DFT results

r²SCAN predicts that LaCd₃P₃ (space group P6₃/mmc, hexagonal) has a per-atom electron population of the occupied La(5d) states of 2.0, a per-atom electron population of the occupied La(4f) states of 0.2, a DOS-weighted average of E − E_VBM over occupied La 4f states of -1.80 eV, a per-atom electron population of the occupied Cd(4d) states of 10, a DOS-weighted average of E − E_VBM over occupied Cd 4d states of -8.90 eV and a per-atom electron population of the occupied P(3p) states of 4.4.
r²SCAN predicts that La₄PdIn₃ (space group P4/mmm, tetragonal) has a L* of 81, a CIE a* of -3, a colour coordinate b* of 5 and a chroma C* of 6.
r²SCAN gives Sr₂NiZn₆Ga (space group R3̄m, rhombohedral) an ε′(633 nm) of -3.4 and an imaginary dielectric function ε_2(633 nm) of 18.
r2SCAN+rVV10 predicts that Hg₂CdS₃ (space group Cmc2₁, orthorhombic) has a hydrostatic pressure coefficient of the energy gap of 26.7 meV/GPa, a calculated hydrostatic deformation potential of the gap (dE_g/dlnV) of -1.65 eV, a calculated derivative of the smallest direct gap with respect to ln V of -1.65 eV and an inverse volume compressibility of 62.0 GPa.
r²SCAN predicts that NdMgPt (space group P6̄2m, hexagonal) has a density of states at the Fermi level with spin-orbit coupling of 0.76 per eV per atom.
r²SCAN gives K₂TlF₃ (space group C2/m, monoclinic) a mean K Bader volume of 19.3 Å^3, a mean Tl Bader volume of 28.8 Å^3 and a mean F Bader volume of 17.0 Å^3.
r²SCAN gives BaZn₄Ge₃ (space group P4/mmm, tetragonal) a DOS at the Fermi level of 0.22 per eV per atom.
r²SCAN predicts that Nb₄CrRu₃ (space group P4/mmm, tetragonal) has an elastic shear modulus of 61.3 GPa, a Young's modulus of 169 GPa, a lateral contraction ratio ν of 0.38, a ρ_calc of 9.74 g/cm³, an inverse volume compressibility of 240 GPa and an A^U of 0.33.
r2SCAN+rVV10 predicts that NiSeS (space group P3m1, trigonal) has a nickel electric field gradient (V_zz) of 0.93 ×10²¹ V/m², a Ni-site field-gradient asymmetry parameter of 0.00, a magnitude of the Ni quadrupole coupling constant of 3.65 MHz, a maximum nickel nuclear quadrupole resonance (NQR) frequency of 1.82 MHz, a selenium electric field gradient (V_zz) of 4.48 ×10²¹ V/m² and a Se-site field-gradient asymmetry parameter of 0.00.
r²SCAN gives Ta2NiGe (space group P-1) an elastic stiffness constant C44 of 104 GPa, an elastic stiffness constant C55 of 90.3 GPa, an elastic stiffness constant C66 of 46.3 GPa, an elastic stiffness constant C14 of -4.3 GPa, an elastic stiffness constant C15 of 4.0 GPa and an elastic stiffness constant C16 of -3.9 GPa.
r2SCAN+rVV10 predicts that KTl2PO4 (space group Pmn21) has an effective hole mass along the crystallographic c axis of 0.46 m_e, a hole mass along the a-axis of 0.54 m_e and a hole effective mass along the b axis of 2.5 m_e.
r²SCAN gives Ti₃FePd₂Al₃ (space group P6̄2m, hexagonal) a DOS at the Fermi level of 0.46 per eV per atom.
r²SCAN gives Ti₂TaGe₂ (space group P4/mbm, tetragonal) a mean atoms-in-molecules (AIM) charge on Ti of 1.24 e, a mean atoms-in-molecules (AIM) charge on Ta of 0.31 e and a mean atoms-in-molecules (AIM) charge on Ge of -1.39 e.
r²SCAN predicts that ZrPt₆Zn (space group P4/mmm, tetragonal) has a formation energy from the elements of -0.78 eV atom⁻¹.
r2SCAN+rVV10 gives Cu4GaTe5 (space group R3m) a V/N of 25.4 A^3/atom.
r²SCAN predicts that RbH₂PO₃Se (space group Cm, monoclinic) has a mean Rb Bader volume of 26.9 Å^3, a mean H Bader volume of 1.3 Å^3, a mean P Bader volume of 6.3 Å^3, a mean O Bader volume of 17.5 Å^3 and a mean Se Bader volume of 39.8 Å^3.
r²SCAN gives FeRu₄Zn₂Ge (space group P4/mmm, tetragonal) a (ρλ)_max (worst transport axis) of 12.9 ×10⁻¹⁶ Ω m².
r2SCAN+rVV10 shifted to the HSE06 gap gives Al₂Te₂BrCl (space group Cm, monoclinic) a refractive index for 589 nm light polarised at an angle of 44° to the a-axis of 2.16, a principal refractive index at 589 nm (axis inclined 46° to c) of 2.26 and a refractive index at 589 nm for light polarized along b of 2.41.
r²SCAN gives MgH₂Se₂O₈ (space group P2₁/c, monoclinic) a magnesium electric field gradient (V_zz) of 0.50 ×10²¹ V/m², a Mg-site field-gradient asymmetry parameter of 0.15, a magnitude of the Mg quadrupole coupling constant of 2.40 MHz, a maximum magnesium nuclear quadrupole resonance (NQR) frequency of 0.715 MHz, a hydrogen electric field gradient (V_zz) of 2.90 ×10²¹ V/m² and a H-site field-gradient asymmetry parameter of 0.19.
r²SCAN gives ordered W₀.₂₅Mo₀.₇₅Cr (space group Pmmm, orthorhombic) a (ρλ)_max (worst transport axis) of 9.50 ×10⁻¹⁶ Ω m² and a spin polarization of the current of -23 %.
r²SCAN gives Ba₂Ag₃Ga₅ (space group Ibam, orthorhombic) a formation energy from the elements of -0.36 eV atom⁻¹.
r²SCAN gives NaCu₂AsSe₄ (space group I4̄2m, tetragonal) a magnitude of the Cu quadrupole coupling constant of 3.67 MHz, a maximum copper nuclear quadrupole resonance (NQR) frequency of 1.83 MHz, an arsenic electric field gradient (V_zz) of 1.27 ×10²¹ V/m², an As-site field-gradient asymmetry parameter of 0.00, a magnitude of the As quadrupole coupling constant of 9.57 MHz and a maximum arsenic nuclear quadrupole resonance (NQR) frequency of 4.78 MHz.
r²SCAN gives FeCo₅Ga₄ (space group P4/mmm, tetragonal) an average interband ε₂ between 800 and 2500 nm of 23.
r2SCAN+rVV10 gives BiInS2 (space group P21/m) a Pugh's ratio B/G of 2.12, a longitudinal speed of sound of 3.21 km/s, a transverse sound velocity of 1.73 km/s, a mean sound velocity v_m of 1.93 km/s, a Debye characteristic temperature of 190 K and a minimum lattice thermal conductivity of 0.41 W m⁻¹ K⁻¹.
r²SCAN gives CaCrGe₃ (space group P6₃/mmc, hexagonal) a maximum spin moment within an atomic sphere of 2.57 μ_B, an average spin splitting in the highest 1 eV of occupied states of 0.064 eV, a mean spin-splitting energy over the first 1 eV of the unoccupied bands of 0.083 eV, a maximal spin polarization P of the charge current of 0.0 % and a relative energy of the lowest-lying non-altermagnetic spin structure (lowest altermagnet taken as zero) of 53 meV per magnetic atom.
r2SCAN+U predicts that Ca₃V₁₀O₂₅ (space group P1, triclinic) has a mean atoms-in-molecules (AIM) charge on Ca of 1.67 e, a mean atoms-in-molecules (AIM) charge on V of 2.25 e and a mean atoms-in-molecules (AIM) charge on O of -1.10 e.
r²SCAN gives MgNi2In2 (space group P21/m) a λ_dip (reflectance) of 630 nm and a reflectance at the dip of 43 %.
r²SCAN gives NbMo₃Ga₂C₂ (space group P3m1, trigonal) a DOS at the Fermi level of 0.57 per eV per atom.
r²SCAN predicts that La₂PtZnIn (space group P2₁/m, monoclinic) has an interband ε_2 at 0.5 eV of 62, an interband ε_2 at 0.75 eV of 49, an interband ε_2 at 1 eV of 34, an interband ε_2 at 1.25 eV of 32, an interband ε_2 at 1.5 eV of 25 and an interband ε_2 at 2 eV of 18.
r²SCAN gives Y₂PdCu (space group P2₁/m, monoclinic) a shortest Pd–Cu bond length of 2.76 angstrom and a shortest Y–Cu bond length of 2.91 angstrom.
r²SCAN gives Sr2Pd3Ge2 (space group C2/m) a volume-normalised absorption cross-section of a small spherical particle in water over 400–700 nm of 20 μm²/μm³ and a volume-normalised absorption cross-section of a small spherical particle in water over 700–1350 nm of 5.4 μm²/μm³.
r²SCAN predicts that Ca₃Ta₂O₈ (space group I4₁/a, tetragonal) has an effective mass of electrons in the (001) plane of 12 m_e and an electron effective mass along c of 5.8 m_e.